Computed values

Crystal; Space group; System; Functional; Remark; Result
magnesium germanium nitride; R-3m, No. 166; in the unit cell of MgSnN2; PET-OMat-S+D3(BJ) (machine-learned potential); -; "arithmetic mean of the Voigt and Reuss shear moduli 58.28 GPa; Hill Young's modulus EH 139.7 GPa; C11 193.7 GPa; C12 52.71 GPa; C13 -10.80 GPa; C33 244.7 GPa"
Ba2PbTiO6; P4mm; -; SevenNet-0 (machine-learned potential); -; C44 62.21 GPa
PtAl2; I4/mmm; -; DFT-PBEsol; -; incompressibility 157 GPa
Na2Sb2TeSe3; Pm; -1% biaxial strain in the (001) plane; DFT-PBEsol; -; "longest Na bond length in the first coordination shell 3.150 Å; strain component in the direction normal to (001) 0.953 %"
MgCuW2O8; P2, No. 3; -; SevenNet-0 (machine-learned potential); -; volume per atom 11.4 Å³/atom
RbFe2S3; Cmcm; -0.8% uniaxial strain along [100]; DFT-PBE; -; "longest S bond length in the first coordination shell 2.191 Å; ⟨ε⊥⟩ 0.242 %"
wurtzite zinc oxide; -; [11-20] axis strained by +1%, remaining dimensions unchanged; DFT-PBEsol; -; frequency of the lowest Γ-point optical mode (negative values denote imaginary frequencies) 95.62 cm^-1
Ga4AsSb3; P-43m, No. 215; -; DFT-PBE; -; volume per atom 28.8 Å³/atom
VMoGeSi3; Amm2; -; DFT-PBEsol; -; calculated band gap 0.00 eV
InBiPCl; -; sheet; DFT-r2SCAN; doubtful; VBM depth below vacuum 5.11 eV
YFe2CoH6; Amm2, No. 38; -; MACE-MPA-0 (machine-learned potential); doubtful: it relaxed to a cell whose proportions differ from the given one's by over 8%; volume per atom 8.0 Å³/atom
Mo2Re2ZnAl; Cm, No. 8; +1.2% (100) biaxial strain; DFT-PBEsol; -; volume per atom 14.7 Å³/atom
HfTiO4; C2/m; +3% biaxial strain in the (010) plane, other dimensions held; DFT-PBE; -; "strain energy 28.08 meV per atom; mean biaxial stress (tension positive) 10.53 GPa"
In2GaS3; Immm, No. 71; -1.5% (001) biaxial strain; DFT-PBE; -; "longest S bond length in the first coordination shell 2.819 Å; strain component in the direction normal to (001) 1.272 %"
SnGeSeTe; Pmn2_1, No. 31; [100] axis strained by +1.5%, remaining dimensions unchanged; GW (G0W0 from PBE); -; calculated minimum direct energy gap 0.764 eV
PbCdSe2; R-3m; +3% biaxial strain in the (0001) plane, other dimensions held; DFT-PBEsol; doubtful: the gap is so narrow that the bands may be inverted; harmonic average of the effective mass of holes over crystal directions 0.281 mₑ